DFT results

1. BiFe(SeO3)3 in P212121: r2SCAN+U computed electronic band gap 2.7 eV
2. AmTaN3 in Pnma: hybrid DFT (HSE06) computed electronic band gap 0.0 eV
3. palladium telluride (PdTe) in R3m: hybrid DFT (HSE06) computed electronic band gap 0.0 eV; vs experiment: PdTe (NiAs type, P63/mmc): band gap = 0 eV (a metal, no gap)
4. BiSAt in P21/m: hybrid DFT (HSE06) computed electronic band gap 1.9 eV
5. HfNi6Ge4 in P-6m2: hybrid DFT (HSE06) computed electronic band gap 0.0 eV
6. iron niobium telluride (FeNbTe3) in P21/m: hybrid DFT (HSE06) computed electronic band gap 0.3 eV
7. Sr3Ga3Ge2SbO14 in P321: hybrid DFT (HSE06) computed electronic band gap 5.0 eV
8. RbRhF6 in R-3: hybrid DFT (HSE06) computed electronic band gap 2.0 eV
9. strontium palladium germanide (SrPd3Ge) in Imma: DFT (r2SCAN) computed electronic band gap 0.0 eV
10. sodium calcium molybdenum fluoride (Na2CaMoF8) in Pmmm: hybrid DFT (HSE06) computed electronic band gap 3.3 eV
11. CsK3Au2H6 in P-3m1: hybrid DFT (HSE06) computed electronic band gap 2.3 eV
12. Fr3H2Cl in P-3m1: hybrid DFT (HSE06) computed electronic band gap 3.3 eV
13. LiCuGeS3 in P21/m: hybrid DFT (HSE06) computed electronic band gap 1.1 eV
14. CsMgZn3As2P in Pmm2: hybrid DFT (HSE06) computed electronic band gap 0.9 eV
15. ZnP4 in P41212: GW (G₀W₀@r2SCAN) computed electronic band gap 1.5 eV
16. lanthanum tantalum molybdenum nitride (La2TaMoN5) in P21: hybrid DFT (HSE06) computed electronic band gap 0.2 eV